First-principles data

Crystal  Symmetry  Case  Functional  Remark  net magnetic moment μ [Bohr magnetons per atom]  observed
Co  Fm-3m  -  DFT (LDA)  -  1.6  saturation moment per atom = 1.7 μB (fcc, bulk phase value)
Fe₅B₃O₉F  Cm, No. 8  -  PBE+U  -  0.2  -
NiPtCoFe₃  P4mm, No. 99  -  DFT (PBEsol)  -  1.8  -
MnAlBO4  Ccc2  -  PBE+U  -  0.0  -
NiAu₂Fe  P4/mmm, No. 123  -  DFT (PBE)  not the ground state  0.9  -
Au₇Pt₄Gd₃  Pnnm, No. 58  -  PBE+U  -  1.5  -
CoFeO₂  P4/mmm, No. 123  +1.5% biaxial strain parallel to (001)  LAK  not the ground state  1.8  -
Fe₃Zr₂Ge  P6₃/mmc, No. 194  -3.6% (0001) biaxial strain, out-of-plane dimension fixed  DFT (r2SCAN)  -  0.7  -
Sr2Mn2ZnPb3  I4mm  -  DFT (PBE)  -  0.8  -
PdPtNi₂  C2/m, No. 12  -  WC  -  0.5  -
FeCuPCl  Pmm2, No. 25  -  DFT (PBE)  -  0.0  -
Ni₃Fe₃C₂  C2, No. 5  -4.5% [001] uniaxial strain  revPBE  -  0.8  -